| Formula | Case | Method | Remark | Axial hyperfine parameter b of ⁹¹Zr (defined by A∥ = a + 2b) [MHz] |
|---|---|---|---|---|
| m-ZrO2 | Au incorporated on the Zr sublattice (Au_Zr), charge -2, spin 1/2, about C1 symmetry, nucleus: Zr with 7 O at 2.00 to 2.28 Å, 3.67 Å from the atom with the most spin | r²SCAN on HSE06 geometries | hardly checked against measurements for such a metal; the isotropic part lacks core polarization; in a test radical the isotropic part was over 25% off the all-electron value | -0.96 |